First-principles data

Calculations on substitutional P on the Te site (site 1 of 4) in Sn5Te7 (P-3m1) (substitution level 1/21) with rev-vdW-DF2 (remark: doubtful: it includes the strain energy of another functional's geometry) yield a substitution energy of 0.86 eV.
Calculations on a neutral Sn antisite on the Si site (site 2 of 4) in Si2GeSn (Pmm2) (cell size N_atoms = 32) with HSE12s yield a density of electronic states g(E) within roughly 0.4 eV on either side of the Fermi level of 0.059 states/eV per atom.
Calculations on Hf2TlC MAX phase with DFT-HSE06 yield a density of electronic states g(E) within roughly 0.4 eV on either side of the Fermi level of 0.213 states/eV per atom.
Calculations on Zr substituting for U in U2Co2In (P4/mbm) (1 in 12) with LDA+SOC (remark: doubtful: it includes the strain energy of another functional's geometry) yield a substitution energy of -1.16 eV.
Calculations on LaPdGa2Si (Imm2) with DFT-PBEsol yield a lowest ω_opt(Γ) (< 0 if imaginary) of 48.73 cm-1.
Calculations on the neutral O interstitial in CoHfF6 (R-3) (cell size N_atoms = 32) with DFT-HSE06 yield a total spin magnetic moment of the cell of 14 μB and a maximum atom-resolved spin moment of 3.081 μB.
With r²SCAN+D3(BJ), we obtain for a (0 1 0)-oriented surface of Ca5As4P4 (C2/m) (film 6.0 angstroms in thickness) a valence band maximum below the vacuum level of 3.41 eV.
Calculations on a (10-10)-oriented surface of LaNiAl4Ge2 (R-3m) (film 3.6 angstroms in thickness) with DFT-HSE06 yield a calculated band gap of 0.00 eV.
Calculations on substitutional As on the Cu site in Ba2CuO3 (Immm) (substitution level 1/5) with AM05 (remark: doubtful: it includes the strain energy of another functional's geometry) yield a substitution energy of -0.40 eV.
With DFT-r2SCAN, we obtain for the neutral H interstitial in BaYZn2Ge2 (P63/mmc) (cell size N_atoms = 36) a density of electronic states g(E) within roughly 0.4 eV on either side of the Fermi level of 0.427 states/eV per atom.
With r²SCAN+D3(BJ)+SOC, we obtain for an ultrathin sheet of RhSbS3 (P21/m) (2-layer stack) a valence band maximum below the vacuum level of 5.06 eV.
With DFT-HSE06, we obtain for BaTa6O16 (Amm2) a calculated maximum gap around the Fermi energy of 3.761 eV and a calculated electronic gap between occupied and empty levels of 3.761 eV.
Calculations on a (11-20)-oriented surface of MgYPt2Si2 (P-3m1) (film 4.2 angstroms in thickness) with r²SCAN+SOC yield a surface energy σ of 1.46 J/m^2.
Calculations on substitutional Cd on the Pt site in L12 Pt3Sn (Pm-3m) (substitution level 1/24) with DFT-HSE06 yield a density of electronic states g(E) within roughly 0.4 eV on either side of the Fermi level of 0.200 states/eV per atom.
With DFT-r2SCAN, we obtain for CuSnBiSe3 (P21/m) a lattice parameter a of 8.470 Å, a b lattice parameter of 4.075 Å and a cell length c of 9.321 Å.
Calculations on In2AlF6 (C2/m) with DFT-PBEsol yield a Debye temperature ΘD from the average sound velocity of 335.1 K.
Calculations on a (11-20)-oriented surface of Ge3Si2C (P3m1) (film 9.3 angstroms in thickness) with DFT-HSE06 (remark: doubtful: the gap is so narrow that the bands may be crossed or inverted) yield a calculated smallest direct gap of 0.241 eV.
Calculations on a (1 0 0)-oriented surface of CsGdTe4 (P4/nbm) (film 6.8 angstroms in thickness) with DFT-r2SCAN yield a net spin moment of 1.17 Bohr magnetons per atom.
Calculations on Pb8Sn2SeS5Te4 (Amm2) with DFT-r2SCAN yield an electron effective mass of 0.91 mₑ.
Calculations on Sn substituting for As (next to 3 As, 2 Mo and 1 V) in VMoAs4 (Cm) (1 in 24) with DFT (LDA) yield a density of electronic states g(E) within roughly 0.4 eV on either side of the Fermi level of 0.458 states/eV per atom.
With TASK, we obtain for an ultrathin sheet of At2Br (C2) (3-layer stack) an E_vac − E_CBM of 4.88 eV.
With DFT-PBEsol, we obtain for a neutral Ru-site vacancy (14-fold site) in Hf4Ru5Zn (P4/mmm) (cell size N_atoms = 40) a density of electronic states g(E) within roughly 0.4 eV on either side of the Fermi level of 0.478 states/eV per atom.
With DFT-r2SCAN, we obtain for As substituting for S in a sheet of WSTe (1 in 12) (remark: doubtful) a work function of 5.16 eV.
With MACE-MPA-0 (machine-learned potential), we obtain for a neutral Cu-site vacancy (next to 12 Cu) in Ag4Cu3 (R-3m) (supercell of 28 atoms, under silver-rich conditions) an energy of formation of 1.20 eV.
Calculations on substitutional Ta on the vanadium site (site 2 of 3) in Ba5V5O14 (P-3m1) (substitution level 1/5) with DFT-r2SCAN yield a density of electronic states g(E) within roughly 0.4 eV on either side of the Fermi level of 0.244 states/eV per atom, a spin polarization ratio near the Fermi energy of 95.14 %, a total spin magnetic moment of the cell of 5 μB and a maximum atom-resolved spin moment of 1.714 μB.
Calculations on Sc2Co3Cu2Au2 (Fmm2) with DFT-r2SCAN yield a heat of formation of -0.38 eV/atom.
With TASK, we obtain for a (11-20)-oriented surface of CdHg4Se2Te3 (R3m) (film 6.8 angstroms in thickness) an E_vac − E_CBM of 3.85 eV.
With DFT-PBEsol, we obtain for the (010) surface of Pb3SeTe2 (Pmmn) (6.4 Å film) an E_vac − E_CBM of 3.36 eV.
Calculations on a (100)-oriented film of W3Al8 (~13 Å thick ({320} of the parent tetragonal lattice), outermost Al replaced by Co) with DFT-PBEsol yield a density of electronic states g(E) within roughly 0.2 eV on either side of the Fermi level of 0.511 states/eV per atom, a spin polarization ratio near the Fermi energy of -23.02 % and a maximum atom-resolved spin moment of 0.950 μB.
With mBEEF, we obtain for substitutional Al on the In site in Y6PtIn2 (P-62m) (substitution level 1/6) a substitution energy of 0.51 eV.
With DFT-HSE06, we obtain for Ge substituting for Al (site 2 of 2) in Al2Te3 (Cc) (1 in 24) a calculated maximum gap around the Fermi energy of 1.225 eV and a calculated electronic gap between occupied and empty levels of 0.000 eV. Experiment gives undoped Al2Te3 (hexagonal, P63mc) a band gap of 2.3 eV.
Calculations on Sc4SiGeO10 (I-4m2) with MGGAC yield an electron effective mass of 0.74 mₑ.